| Crystal | Space group | Case | Theory | Remark | Result |
|---|---|---|---|---|---|
| Ti2Pt3Zn2 | R-3m, #166 | aluminum substitutional on zinc, substituted fraction x = 1/8 | r²SCAN | - | DOS within ~0.4 eV of E_F 0.524 states/eV per atom |
| SnGe3 | R-3m, #166 | neutral germanium antisite on the tin site, 32-atom supercell | HSE | - | DOS within ~0.4 eV of E_F 0.044 states/eV per atom |
| Mg2RhAl3 | P63/mmc | neutral Mg-on-Rh antisite, 36-atom cell | GGA-PBEsol | - | DOS within ~0.4 eV of E_F 0.358 states/eV per atom |
| Hf5Se7Te3 | P3m1 | neutral Te vacancy (site 3 of 3), 45-atom cell | HSE06+D3(BJ) | - | DOS within ~0.4 eV of E_F 0.245 states/eV per atom |
| Ba5Al6 | P-6m2, #187 | neutral aluminum antisite on the barium site (14-fold site), 33-atom supercell | GGA-PBEsol | - | DOS within ~0.4 eV of E_F 0.706 states/eV per atom |
| La6Sb2AsTe3 | P-1 | K substituting for La (next to 2 As, 1 Sb and 3 Te), 1 in 18 | SOGGA11 | - | DOS within ~0.4 eV of E_F 0.394 states/eV per atom |
| Ta5Nb5C2N3 | P3m1 | - | r²SCAN | - | DOS within ~0.4 eV of E_F 0.391 states/eV per atom |
| HfTaNb2Ni4Si8 | I4mm, #107 | - | GGA-PBEsol | - | DOS within ~0.4 eV of E_F 0.582 states/eV per atom; DOS spin polarization near E_F -1.52 %; largest local magnetic moment (spin contribution) 0.078 μ_B; excess enthalpy over a mechanical mixture of P4mm HfNbNi2Si4 and P4mm TaNbNi2Si4 1.902 meV atom⁻¹ |
| La3O8 | P-31m | - | TM | - | DOS within ~0.4 eV of E_F 1.554 states/eV per atom |
| Sc3InO | R-3m, #166 | - | HSE | - | DOS within ~0.4 eV of E_F 0.567 states/eV per atom |
| Zr3PtPd2Zn3 | P31m | In substituting for Pd, 1 in 6 | GGA-PBEsol | - | DOS within ~0.4 eV of E_F 0.666 states/eV per atom |
| MgRuSi4 | Fmmm, #69 | neutral interstitial silicon, 24-atom supercell | HSE | doubtful: the cell, or its vacuum, may be too small for this result | DOS within ~0.4 eV of E_F 0.160 states/eV per atom |